Calculated properties

When Mg4RuCu3 (P4/mmm) is calculated with GGA-PBEsol (remark: without LO-TO splitting), the highest zone-center phonon is 314 cm⁻¹.
We ran HSE06 hybrid DFT on InAl5As4P2 (P3m1) (at 2 GPa) and found that its lattice constant a is 3.974 Å, its lattice constant c is 19.60 Å, its density is 3.787 g/cm³, its mean distance to the nearest neighbour is 2.413 Å, its shortest distance from As to its first shell of neighbours is 2.433 Å and its longest distance from As to its first shell of neighbours is 2.611 Å.